Computed values

r2SCAN meta-GGA gives tetragonal LiSiBO4 (I-4, tetragonal) a K/G of 1.33, a longitudinal wave velocity of 8.60 km/s, a transverse elastic wave velocity vt of 5.27 km/s, an average speed of sound of 5.81 km/s, a θ_Debye of 820 K and a minimum phonon thermal conductivity of 2.4 W m⁻¹ K⁻¹.
r2SCAN meta-GGA predicts that hexagonal SrPd3AuIn (P-6m2, hexagonal) has a Re εr at 633 nm wavelength of -5.2 and a dielectric loss factor ε″ at 633 nm wavelength of 16.
r2SCAN+U predicts that monoclinic BaCo2Si2O7 (C2/c, monoclinic) has an average Bader volume per Ba atom of 24.6 Å³, an average Bader volume per Co atom of 10.7 Å³, an average Bader volume per Si atom of 2.8 Å³ and an average Bader volume per O atom of 15.4 Å³.
r2SCAN meta-GGA predicts that monoclinic Y3CoGa (C2/m, monoclinic) has an average Bader volume per Y atom of 19.8 Å³, an average Bader volume per Co atom of 28.9 Å³ and an average Bader volume per Ga atom of 33.0 Å³.